crystal & system & functional & remark & transition level above valence band of amorphous La2O3 (+1/0) [eV] \\
\hline
single oxygen vacancy flanked by 2 N that substitute for 2 O, near the interface of amorphous La2O3 on amorphous SiO2 & 0.5 angstroms inside the La2O3 (amorphous) from interface 1 & HISS & one site in one model; a metastable level in HSE06; the same calculation in HSE06 missed its lab check & 1.29 \\